Task: estimate the r²SCAN with HSE06 band edges result for Ta-site Cu (Cu_Ta) in orthorhombic Ta₃N₅ (8f Wyckoff site, 6 N neighbours, mean distance 2.09 Å) (remark: this method missed its lab check on levels).
Answer: ZPL energy for hole capture by the +1 charge state 1.16 eV, relaxation energy for hole capture in charge state +1 0.46 eV, average phonon energy for hole capture in charge state +1 97 meV, lower bound on the electron–phonon coupling strength (Huang–Rhys S) for hole capture at defect charge +1 4.7, crossing-point barrier for nonradiative multiphonon hole capture by the center in charge state +1 0.26 eV and emission FWHM at 300 K for hole capture in charge state +1 0.51 eV

Task: estimate the r²SCAN with HSE06 band edges result for Si-site Sr (Sr_Si) in 3C-SiC.
Answer: ZPL energy for hole capture by the 0 charge state 1.15 eV, relaxation energy for hole capture in charge state 0 0.22 eV, average phonon energy for hole capture in charge state 0 76 meV, lower bound on the electron–phonon coupling strength (Huang–Rhys S) for hole capture at defect charge 0 2.8, crossing-point barrier for nonradiative multiphonon hole capture by the center in charge state 0 1.01 eV and emission FWHM at 300 K for hole capture in charge state 0 0.32 eV

Q: What does r²SCAN with HSE06 band edges give for interstitial W in zinc-blende GaAs (F-43m) (remark: a lower state may be missing)?
A: The ZPL energy for hole capture by the 0 charge state is 0.83 eV, the relaxation energy for hole capture in charge state 0 is 0.19 eV, the average phonon energy for hole capture in charge state 0 is 20 meV, the lower bound on the electron–phonon coupling strength (Huang–Rhys S) for hole capture at defect charge 0 is 9.3, the crossing-point barrier for nonradiative multiphonon hole capture by the center in charge state 0 is 0.56 eV and the emission FWHM at 300 K for hole capture in charge state 0 is 0.24 eV.

Task: estimate the DD-RSH-CAM result for Ag in an interstitial position (Agᵢ) in GaInZnO₄ (R3m) (remark: a lower state may be missing; this method missed its lab check on levels).
Answer: ZPL of the conduction-band-to-defect transition (initial charge state +2) 2.97 eV, structural relaxation energy after a defect of charge +2 captures an electron 1.16 eV, mean energy of the phonons coupled to electron capture by a center of charge +2 62 meV, Huang–Rhys factor (lower bound) for electron capture in the +2 charge state 18.6, classical electron capture barrier for charge state +2 0.70 eV and PL peak position for radiative electron capture by the +2 charge state 1.80 eV

Task: estimate the r²SCAN with HSE06 band edges result for interstitial C in HfO2 (P42/nmc) (remark: a lower state may be missing).
Answer: ZPL energy for hole capture by the 0 charge state 3.69 eV, relaxation energy for hole capture in charge state 0 1.35 eV, average phonon energy for hole capture in charge state 0 69 meV, crossing-point barrier for nonradiative multiphonon hole capture by the center in charge state 0 1.00 eV and emission FWHM at 300 K for hole capture in charge state 0 0.77 eV

Q: What does HSE06 give for Ga-site Au (Au_Ga) in CuAu-ordered AlGaAs₂ (P4̄m2) (atomically ordered alloy)?
A: The ZPL energy for hole capture by the -2 charge state is 0.97 eV, the relaxation energy for hole capture in charge state -2 is 0.11 eV, the average phonon energy for hole capture in charge state -2 is 31 meV, the lower bound on the electron–phonon coupling strength (Huang–Rhys S) for hole capture at defect charge -2 is 3.8, the crossing-point barrier for nonradiative multiphonon hole capture by the center in charge state -2 is 1.59 eV and the luminescence peak if a centre of charge -2 captures a hole radiatively is 0.85 eV.

Q: What does DD-RSH-CAM give for Co in an interstitial position (Coᵢ) in 2H-WSe₂ (remark: a lower state may be missing; this method missed its lab check on levels)?
A: The ZPL of the conduction-band-to-defect transition (initial charge state +2) is 1.01 eV, the structural relaxation energy after a defect of charge +2 captures an electron is 0.05 eV, the PL peak position for radiative electron capture by the +2 charge state is 0.96 eV and the emission FWHM at 300 K for electron capture in charge state +2 is 0.12 eV.

Task: estimate the r²SCAN with HSE06 band edges result for Au in an interstitial position (Auᵢ) in rutile (TiO₂) (remark: a lower state may be missing).
Answer: ZPL energy for hole capture by the +1 charge state 1.71 eV, relaxation energy for hole capture in charge state +1 1.15 eV, average phonon energy for hole capture in charge state +1 42 meV and crossing-point barrier for nonradiative multiphonon hole capture by the center in charge state +1 0.07 eV

Q: What does r²SCAN with HSE06 band edges + a polaron self-interaction correction give for Si-site Be (Be_Si) in sinoite (Si₂ON₂) (remark: an unsure finite-size correction; a charge may not be stable)?
A: The ZPL of the conduction-band-to-defect transition (initial charge state -1) is 3.97 eV, the structural relaxation energy after a defect of charge -1 captures an electron is 1.03 eV, the mean energy of the phonons coupled to electron capture by a center of charge -1 is 100 meV, the Huang–Rhys factor (lower bound) for electron capture in the -1 charge state is 10.3, the classical electron capture barrier for charge state -1 is 2.09 eV and the emission FWHM at 300 K for electron capture in charge state -1 is 0.77 eV.

Q: What does DD-RSH-CAM give for Sb-site Sn (Sn_Sb) in AlSb (remark: may be too deep; a lower state may be missing; this method missed its lab check on levels)?
A: The ZPL of the conduction-band-to-defect transition (initial charge state 0) is 1.50 eV, the structural relaxation energy after a defect of charge 0 captures an electron is 0.17 eV, the mean energy of the phonons coupled to electron capture by a center of charge 0 is 35 meV, the Huang–Rhys factor (lower bound) for electron capture in the 0 charge state is 4.8, the classical electron capture barrier for charge state 0 is 2.66 eV and the PL peak position for radiative electron capture by the 0 charge state is 1.34 eV.

Task: estimate the r²SCAN with HSE06 band edges result for Si on O's site in cubic Y2O3 (Ia-3) (remark: an unsure finite-size correction).
Answer: ZPL energy for hole capture by the +3 charge state 3.25 eV, relaxation energy for hole capture in charge state +3 0.97 eV, average phonon energy for hole capture in charge state +3 53 meV, lower bound on the electron–phonon coupling strength (Huang–Rhys S) for hole capture at defect charge +3 18.5, crossing-point barrier for nonradiative multiphonon hole capture by the center in charge state +3 1.34 eV and emission FWHM at 300 K for hole capture in charge state +3 0.61 eV

Task: estimate the HSE06 result for N in an interstitial position (Nᵢ) in 2H-MoS₂ (P6₃/mmc) (remark: a lower state may be missing; this method missed its lab check on levels).
Answer: ZPL of the conduction-band-to-defect transition (initial charge state 0) 0.76 eV, structural relaxation energy after a defect of charge 0 captures an electron 0.12 eV, mean energy of the phonons coupled to electron capture by a center of charge 0 41 meV, Huang–Rhys factor (lower bound) for electron capture in the 0 charge state 2.9, classical electron capture barrier for charge state 0 0.86 eV and PL peak position for radiative electron capture by the 0 charge state 0.64 eV

Q: What does DD-RSH-CAM give for Re on Sn's site in rutile SnO2 (P42/mnm)?
A: The ZPL energy for hole capture by the +1 charge state is 2.36 eV, the relaxation energy for hole capture in charge state +1 is 0.86 eV, the average phonon energy for hole capture in charge state +1 is 88 meV, the lower bound on the electron–phonon coupling strength (Huang–Rhys S) for hole capture at defect charge +1 is 9.8, the crossing-point barrier for nonradiative multiphonon hole capture by the center in charge state +1 is 0.66 eV and the luminescence peak if a centre of charge +1 captures a hole radiatively is 1.50 eV.

Q: What does DD-RSH-CAM give for Zr-site Er (Er_Zr) in ZrHfO₄ (Cmmm) (remark: a lower state may be missing; this method missed its lab check on levels)?
A: The ZPL of the conduction-band-to-defect transition (initial charge state 0) is 5.15 eV, the structural relaxation energy after a defect of charge 0 captures an electron is 1.56 eV, the mean energy of the phonons coupled to electron capture by a center of charge 0 is 50 meV, the Huang–Rhys factor (lower bound) for electron capture in the 0 charge state is 31.6, the classical electron capture barrier for charge state 0 is 2.05 eV and the PL peak position for radiative electron capture by the 0 charge state is 3.58 eV.

Q: What does r²SCAN with HSE06 band edges give for Nb-site Ru (Ru_Nb) in ferroelectric NbLiO₃ (R3c)?
A: The ZPL energy for hole capture by the -1 charge state is 3.19 eV, the relaxation energy for hole capture in charge state -1 is 0.77 eV, the average phonon energy for hole capture in charge state -1 is 81 meV, the lower bound on the electron–phonon coupling strength (Huang–Rhys S) for hole capture at defect charge -1 is 9.5, the crossing-point barrier for nonradiative multiphonon hole capture by the center in charge state -1 is 1.88 eV and the emission FWHM at 300 K for hole capture in charge state -1 is 0.62 eV.

Task: estimate the DD-RSH-CAM result for Ga-site Er (Er_Ga) in Al₇GaN₈ (Cm) (atomically ordered alloy).
Answer: ZPL of the conduction-band-to-defect transition (initial charge state +1) 5.31 eV, structural relaxation energy after a defect of charge +1 captures an electron 0.83 eV, mean energy of the phonons coupled to electron capture by a center of charge +1 71 meV, Huang–Rhys factor (lower bound) for electron capture in the +1 charge state 11.7, classical electron capture barrier for charge state +1 6.07 eV and PL peak position for radiative electron capture by the +1 charge state 4.48 eV

Task: estimate the r²SCAN with HSE06 band edges result for O-site As (As_O) in t-ZrO₂ (remark: this method missed its lab check on levels).
Answer: ZPL energy for hole capture by the -1 charge state 3.17 eV, relaxation energy for hole capture in charge state -1 0.97 eV, average phonon energy for hole capture in charge state -1 52 meV, lower bound on the electron–phonon coupling strength (Huang–Rhys S) for hole capture at defect charge -1 18.8, crossing-point barrier for nonradiative multiphonon hole capture by the center in charge state -1 1.24 eV and emission FWHM at 300 K for hole capture in charge state -1 0.61 eV

Q: What does HSE06 give for Al in an interstitial position (Alᵢ) in β-Si₃N₄ (remark: a lower state may be missing; the guest may have taken a host atom's site; this method missed its lab check on levels)?
A: The ZPL energy for hole capture by the 0 charge state is 3.11 eV, the relaxation energy for hole capture in charge state 0 is 1.03 eV, the average phonon energy for hole capture in charge state 0 is 53 meV, the lower bound on the electron–phonon coupling strength (Huang–Rhys S) for hole capture at defect charge 0 is 19.3, the crossing-point barrier for nonradiative multiphonon hole capture by the center in charge state 0 is 1.04 eV and the luminescence peak if a centre of charge 0 captures a hole radiatively is 2.08 eV.

Task: estimate the r²SCAN with HSE06 band edges result for Zn on Y's site in YAl3N4 (Cm) (an ordered alloy) (remark: this method missed its lab check on levels).
Answer: ZPL of the conduction-band-to-defect transition (initial charge state 0) 2.32 eV, structural relaxation energy after a defect of charge 0 captures an electron 0.57 eV, mean energy of the phonons coupled to electron capture by a center of charge 0 68 meV, Huang–Rhys factor (lower bound) for electron capture in the 0 charge state 8.4, classical electron capture barrier for charge state 0 1.35 eV and emission FWHM at 300 K for electron capture in charge state 0 0.50 eV

Q: What does HSE06 give for Cu-site Mn (Mn_Cu) in Cu₂O (Pn3̄m) (remark: this method missed its lab check on levels)?
A: The ZPL energy for hole capture by the 0 charge state is 1.35 eV, the relaxation energy for hole capture in charge state 0 is 0.11 eV, the average phonon energy for hole capture in charge state 0 is 40 meV, the lower bound on the electron–phonon coupling strength (Huang–Rhys S) for hole capture at defect charge 0 is 2.7, the crossing-point barrier for nonradiative multiphonon hole capture by the center in charge state 0 is 3.64 eV and the luminescence peak if a centre of charge 0 captures a hole radiatively is 1.25 eV.

Q: What does HSE06 give for interstitial B in zinc-blende ZnSe (F-43m) (remark: a lower state may be missing; a charge may not be stable; this method missed its lab check on levels)?
A: The ZPL energy for hole capture by the 0 charge state is 1.99 eV, the relaxation energy for hole capture in charge state 0 is 1.14 eV, the luminescence peak if a centre of charge 0 captures a hole radiatively is 0.85 eV and the emission FWHM at 300 K for hole capture in charge state 0 is 0.60 eV.

Q: What does HSE06 give for Ta-site Mo (Mo_Ta) in ferroelectric TaLiO₃ (R3c) (remark: a less sure level)?
A: The ZPL energy for hole capture by the 0 charge state is 3.40 eV, the relaxation energy for hole capture in charge state 0 is 1.09 eV, the average phonon energy for hole capture in charge state 0 is 83 meV, the lower bound on the electron–phonon coupling strength (Huang–Rhys S) for hole capture at defect charge 0 is 13.0, the crossing-point barrier for nonradiative multiphonon hole capture by the center in charge state 0 is 1.23 eV and the luminescence peak if a centre of charge 0 captures a hole radiatively is 2.32 eV.

Q: What does HSE06 give for La on Al's site in wurtzite AlN (P63mc)?
A: The ZPL of the conduction-band-to-defect transition (initial charge state +1) is 5.02 eV, the structural relaxation energy after a defect of charge +1 captures an electron is 0.79 eV, the mean energy of the phonons coupled to electron capture by a center of charge +1 is 74 meV, the Huang–Rhys factor (lower bound) for electron capture in the +1 charge state is 10.7, the classical electron capture barrier for charge state +1 is 5.66 eV and the PL peak position for radiative electron capture by the +1 charge state is 4.23 eV.

Q: What does DD-RSH-CAM give for O-site N (N_O) in MgO (remark: this method missed its lab check on levels)?
A: The ZPL of the conduction-band-to-defect transition (initial charge state 0) is 4.59 eV, the structural relaxation energy after a defect of charge 0 captures an electron is 1.40 eV, the mean energy of the phonons coupled to electron capture by a center of charge 0 is 72 meV, the Huang–Rhys factor (lower bound) for electron capture in the 0 charge state is 19.5, the classical electron capture barrier for charge state 0 is 1.82 eV and the PL peak position for radiative electron capture by the 0 charge state is 3.19 eV.